Computed values

DFT (PBEsol) predicts that a (001) film of BaCl2 (about 9 Å thick, with I for the outermost Cl) has an EA of 2.22 eV.

DFT-LDA predicts that a two-dimensional crystal of alpha-silver difluoride in No. 61 (2 layers) has a work function Φ of 7.21 eV.

SevenNet-0 (machine-learned potential) gives a neutral missing vanadium atom in V₄GeS₈ in No. 119 (26-atom cell, from the pure elements) an E_form of 2.89 eV.

HSEsol predicts that In3PAsSb in P3m1 has a computed electronic band gap of 0.00 eV.